{"compound": "Fr2HgF6", "space_group": "Fm-3m", "method": "r²SCAN", "cell volume per atom [Å³/atom]": 22.6}
{"compound": "Ir2In5 intermetallic", "space_group": "#15", "method": "r²SCAN", "theoretical Eg [eV]": 0.00}
{"compound": "MgAu3Al2 intermetallic", "space_group": "#123", "method": "r²SCAN", "elastic constant C11 [GPa]": 130, "elastic constant C12 [GPa]": 110, "elastic constant C13 [GPa]": 111, "elastic constant C33 [GPa]": 135, "elastic constant C44 [GPa]": 46.3, "elastic constant C66 [GPa]": 37.2}
{"compound": "O2V(A)", "space_group": "#130", "method": "r2SCAN+U", "effective mass of conduction electrons within the a–b plane [m0]": 2.8}